First-principles data

HSE06 run on monoclinic hafnium oxide, Si_Hf-W_Hf pair, charge +1, spin 1/2, about C1 symmetry, nucleus: Hf with 7 O at 2.06 to 2.28 Å, 3.43 Å from the atom with the most spin (remark: hardly checked against measurements for such a metal; the isotropic part lacks core polarization) finished: isotropic hyperfine coupling constant of ¹⁷⁷Hf = 25.1 MHz, axial part (A∥ − A_iso)/2 of the ¹⁷⁷Hf hyperfine tensor = 0.68 MHz
r²SCAN+rVV10 run on bare Mo(110), surface Mo atom (bonded to 10 Mo, and to Ti and Br of the adsorbate; level with the adsorbate-free surface's top heavy atom; one of 4 alike) beside reacted TiBr4 (split into Br2Ti (on Mo) and 2 × Br (on Mo)), coverage 0.89 per nm² (remark: other products may be lower) finished: lower end of the Mo–Mo bond-length range = 2.68 angstrom, largest bond length d(Mo–Mo) = 3.15 angstrom, Mo–Ti bond length to the adsorbate = 2.61 angstrom, Mo–Br bond length to the adsorbate = 2.70 angstrom
rev-vdW-DF2 run on the reaction Si2H6* + Cl* → SiH3SiH2* + HCl* on Si-terminated PtSi(011) (axes b < a < c) precovered with 6.3 Cl per nm², 1.58 nm² cell (remark: this method missed its lab check on clean surfaces' barriers; the barrier may be too high, as the path starts above the reactants' lowest state; the surface itself rearranges; the layer rearranges into a higher form than its reference, and a lower one may exist; the clean surface's value is doubtful) finished: ΔEa,app (covered − clean), with gas-phase reference states = 2.31 eV
DD-r²SCAN run on 3C-silicon carbide (space group F-43m), vanadium at the Si position, net spin moment: 1 μB for charge 0, 2 μB for charge -1 finished: configuration-coordinate difference ΔQ between the q = 0 and q = -1 equilibrium geometries = 0.61 amu^½ Å, largest single-atom relaxation between charge states 0 and -1 = 0.06 angstrom
HSE06 on r²SCAN geometries run on amorphous In-Ga-Zn oxide (In:Ga:Zn = 1:3:6), O atom (bonded to 1 In and 2 Zn; to 1 In and 3 Zn without the defect; 2.73 Å from the defect) at an O vacancy (charge +2; the missing O was bonded to 1 Ga and 3 Zn; nearest metals Zn at 2.2 Å, Ga at 2.3 Å, Zn at 2.5 Å, Zn at 2.6 Å and Ga at 3.1 Å) (remark: such values missed their lab check; a learned potential made the glass; includes a lasting rearrangement of the glass) finished: ¹⁷O quadrupole coupling constant (C_Q) = 4.56 MHz
r²SCAN+rVV10 run on Ge(001)-(2×1):Cl surface, apart from the reacting sites, reaction Br* + H* → HBr(g) (recombinative desorption) at the two atoms of one dimer (Ge-Br and Sn-H), A = 2.56 nm² per surface cell finished: zero-point energy correction to the activation energy = -0.08 eV, ZPE correction to the reaction energy, with separated products as the final state = -0.05 eV
PBEsol run on copper dialuminide (space group I4/mcm), Zn randomly substituted for Al, defect-to-lattice-site ratio 11.9:100, corresponding to 18% of the aluminum positions finished: typical Zn–Zn nearest-neighbor distance = 2.99 angstrom, typical distance d(Zn–Cu) to the closest Cu atom = 2.55 angstrom, typical distance d(Zn–Al) to the closest Al atom = 2.68 angstrom, typical Cu–Cu nearest-neighbor distance = 2.37 angstrom, typical distance d(Cu–Al) to the closest Al atom = 2.53 angstrom, typical Al–Al nearest-neighbor distance = 2.70 angstrom
PBEsol run on a single Hf adatom at an A step (with a square microfacet) of Re(0001) (remark: the same calculation in r2SCAN+rVV10 missed its lab check on metal adatoms) finished: atomic adsorption energy at the ascending step edge, relative to the free atom (negative if bound) = -8.191 eV
harmonic transition-state theory on rev-vdW-DF2 run on reaction Al(CH3)2Cl* → Al(CH3)2* + Cl* on Al-terminated γ-TiAl(110) precovered with 6.6 I per nm², in-plane cell area 1.37 nm² (remark: this method missed its lab check on clean surfaces' barriers; the surface itself rearranges; the layer rearranges into a higher form than its reference, and a lower one may exist; an adsorbed state may be short-lived; may include a further rebuilding of the surface; may be too fast, as any rise to the separated fragments isn't counted) finished: log10 of the forward rate coefficient in s⁻¹ at 200 °C = 4.7, log10 of the forward rate coefficient in s⁻¹ at 300 °C = 6.0, log10 of the forward rate coefficient in s⁻¹ at 400 °C = 6.9
LAK run on Nb_Hf in the TiN(001)/m-HfO2(010)/TiN(001) stack with 7.5 excess O per nm², 3.0 Å from the electrode's outer plane at interface 1, at a site bonded to 7 O, 9.4×10¹³ per cm² (remark: one site in one model; not checked against measurements) finished: formation energy at the electrode's Fermi level (against bcc Nb and hcp Hf) = 2.17 eV
r²SCAN run on Ta diffusion in the Rh bulk (remark: this method missed its lab check) finished: activation energy for migration of the Ta–vacancy pair on Rh sites = 2.01 eV
ωB97M-V//ωB97X-D3(BJ) run on gas-phase dissociative ionization e⁻ + IrCp(CO)(thf) → IrCp(thf)⁺ + CO + 2 e⁻, thf: tetrahydrofuran (remark: not checked against measurements) finished: thermodynamic threshold (T = 0 K) = 8.00 eV